According to DFT-PBEsol, PbZn2Se3 (Immm) has a ΔHf of -0.39 eV/atom.

According to DFT (LDA), tetragonal CoRuGeSi (P4mm, no. 99) has a ΔHf of -0.25 eV/atom.

According to AM05, monoclinic HfZr4AlN6 (Pm, no. 6) (remark: doubtful: it includes the strain energy of another functional's geometry) has a ΔHf of -1.86 eV/atom.

At the PBE+D3(BJ) level, Ga3Al3As3Bi2Sb (Cm) (remark: doubtful: it includes the strain energy of another functional's geometry) shows a ΔHf of -0.12 eV/atom.

At the DFT-PBEsol level, trigonal LaYO3 (P3m1, no. 156) shows a ΔHf of -3.56 eV/atom.

At the DFT (LDA) level, monoclinic Al4P2AsSb (Cm, no. 8) shows a ΔHf of -0.46 eV/atom.

According to SCAN, hexagonal Ni3Pd (P63/mmc, no. 194) (remark: doubtful: it includes the strain energy of another functional's geometry) has a ΔHf of 0.05 eV/atom.

According to MACE-MPA-0 (machine-learned potential), orthorhombic BaSnZr2O6 (Cmcm, no. 63) has a ΔHf of -2.96 eV/atom.

At the SevenNet-l3i5 (machine-learned potential) level, orthorhombic SnGe7 (Pmm2, no. 25) shows a ΔHf of 0.01 eV/atom.

At the DFT-PBE level, tetragonal Sc2V2NiAu (P4/mmm, no. 123) (remark: doubtful: it includes the strain energy of another functional's geometry) shows a ΔHf of -0.15 eV/atom.

According to PBE+U, orthorhombic Tl2CoF5 (Cmcm, no. 63) has a ΔHf of -2.17 eV/atom.

At the MACE-MPA-0+D3(BJ) (machine-learned potential) level, rhombohedral MgAl2S2Se2 (R-3m, no. 166) shows a ΔHf of -1.16 eV/atom.

At the PET-MAD-S 1.6 (machine-learned potential) level, AlB2-type VB2 shows a ΔHf of -0.80 eV/atom. When it is measured, the formation enthalpy is -203.76 kJ/mol, or -0.70394 eV/atom (298 K).

At the DFT (LDA) level, ScSbSe2Te (R3m) shows a ΔHf of -0.93 eV/atom.

According to PET-MAD-S 1.6 (machine-learned potential), a 2D form of MoSeTe has a ΔHf of -0.28 eV/atom.

According to DFT-PBE, cubic Zr3N4 has a ΔHf of -1.74 eV/atom.

At the PBE+U level, Na2FeP2O7 (P-421m) shows a ΔHf of -2.52 eV/atom.

According to DFT-PBEsol, rhombohedral ScBiSe2Te (R3m, no. 160) (remark: doubtful: it includes the strain energy of another functional's geometry) has a ΔHf of -0.86 eV/atom.

According to DFT-PBEsol, orthorhombic Cd2WC2 (Imm2, no. 44) has a ΔHf of 1.05 eV/atom.

At the DFT-PBEsol level, trigonal La2NAs (P3m1, no. 156) shows a ΔHf of -1.03 eV/atom.

According to DFT (LDA), PdCoSi2 (P21/m) has a ΔHf of -0.66 eV/atom.

At the MACE-MPA-0 (machine-learned potential) level, rhombohedral AlBP2 (R3m, no. 160) shows a ΔHf of -0.18 eV/atom.

At the DFT-PBE level, rhombohedral Y2SbBi (R-3m, no. 166) (remark: doubtful: it includes the strain energy of another functional's geometry) shows a ΔHf of -1.06 eV/atom.

At the PET-OMat-S (machine-learned potential) level, orthorhombic NiCuAl2 (Imm2, no. 44) shows a ΔHf of -0.32 eV/atom.

At the DFT-PBEsol level, PbGeSi (P3m1) shows a ΔHf of 0.32 eV/atom.

According to revTPSS, VW2Mo3C6 (P3m1) (remark: doubtful: it includes the strain energy of another functional's geometry) has a ΔHf of -0.24 eV/atom.

According to DFT-r2SCAN, Cd2SeTe (P-4m2) has a ΔHf of -0.64 eV/atom.

At the DFT-PBE level, hexagonal HfNb3N4 (P-6m2, no. 187) (remark: doubtful: it includes the strain energy of another functional's geometry) shows a ΔHf of -1.30 eV/atom.

According to DFT-PBE, tetragonal AuZr2 (I4/mmm, no. 139) has a ΔHf of -0.44 eV/atom.

At the DFT-PBE level, Al4As3Sb (Cm) (remark: doubtful: it includes the strain energy of another functional's geometry) shows a ΔHf of -0.38 eV/atom.

According to optB88-vdW, monoclinic IrPtNi6Si8 (Pm, no. 6) (remark: doubtful: it includes the strain energy of another functional's geometry) has a ΔHf of -0.45 eV/atom.

According to DFT-PBEsol, tetragonal Pb2Mg3As2O2 (I4/mmm, no. 139) has a ΔHf of -0.98 eV/atom.